DFT results

At the LAK on r²SCAN geometries level, heavily germanium-doped GaN (P63mc, 6.25% of the nitrogen replaced, 2.7×10²¹ dopant atoms/cm³) (periodic charge-neutral doping, pristine r2SCAN lattice constants, SOC not included) (remark: not checked against measurements; the valence band edge is ill-defined) shows a calculated mean energy of the third-lowest minority-spin impurity band in the gap (above the valence band edge) of 1.75 eV, a calculated bottom of the third-lowest minority-spin impurity band in the gap (above the valence band edge) of 0.97 eV, a calculated top of the third-lowest minority-spin impurity band in the gap (above the valence band edge) of 2.35 eV, a filling of the third-lowest minority-spin impurity band in the gap of 39 %, a share on Ge of the third-lowest minority-spin impurity band in the gap of 33 % and a share on Ge's neighbors of the third-lowest minority-spin impurity band in the gap of 30 %. According to LAK on r²SCAN geometries, 4H-SiC (P63mc) with Sb on 6.25% of the C sites (3.0×10²¹ cm⁻³) (periodic array of neutral dopants, site beside 4 Si (hexagonal), at the undoped r2SCAN lattice, site symmetry 3m, no spin-orbit coupling) (remark: not checked against measurements; another form is close in energy, and other methods may prefer it; the valence band edge is ill-defined) has a calculated mean energy of the third-lowest minority-spin impurity band in the gap (above the valence band edge) of 2.23 eV, a calculated bottom of the third-lowest minority-spin impurity band in the gap (above the valence band edge) of 1.75 eV, a calculated top of the third-lowest minority-spin impurity band in the gap (above the valence band edge) of 2.71 eV, a filling of the third-lowest minority-spin impurity band in the gap of 18 %, a share on Sb of the third-lowest minority-spin impurity band in the gap of 19 % and a share on Sb's neighbors of the third-lowest minority-spin impurity band in the gap of 29 %. According to LAK on r²SCAN geometries, 4H-SiC (P63mc) with Al on 6.25% of the C sites (3.0×10²¹ cm⁻³) (periodic array of neutral dopants, site beside 4 Si (hexagonal), at the undoped r2SCAN lattice, site symmetry 3m, no spin-orbit coupling) (remark: not checked against measurements; another form is close in energy, and other methods may prefer it) has a calculated mean energy of the third-lowest minority-spin impurity band in the gap (above the valence band edge) of 2.42 eV, a calculated bottom of the third-lowest minority-spin impurity band in the gap (above the valence band edge) of 1.47 eV, a calculated top of the third-lowest minority-spin impurity band in the gap (above the valence band edge) of 3.15 eV, a filling of the third-lowest minority-spin impurity band in the gap of 41 %, a share on Al of the third-lowest minority-spin impurity band in the gap of 25 % and a share on Al's neighbors of the third-lowest minority-spin impurity band in the gap of 39 %.